* AlGa2Sb3 (#25), neutral antisite Al on the Ga sublattice (site 2 of 3), 24-atom cell, from the pure elements: r²SCAN formation energy -0.06 eV
* AlSr2BaO (#47), neutral Sr-site vacancy, 30-atom cell, from the pure elements: SevenNet-l3i5 (machine-learned potential) formation energy 0.88 eV
* Ti2PbO5 (#59), neutral Pb-site vacancy, 32-atom cell, from the pure elements: HSE formation energy 4.43 eV
* Ga6Rh4Sr (#187), neutral native Rh interstitial, 33-atom cell, from the pure elements: HSE (remark: doubtful: it includes the strain energy of another functional's geometry) formation energy 1.36 eV